Computed values

DFT-LDA run on wurtzite H4NF finished: average electron effective mass = 0.62 mₑ
r²SCAN run on BaHI (barium hydride iodide) (space group P4/nmm), [100]–[001] shear strain: +3.38% finished: average electron effective mass = 0.46 mₑ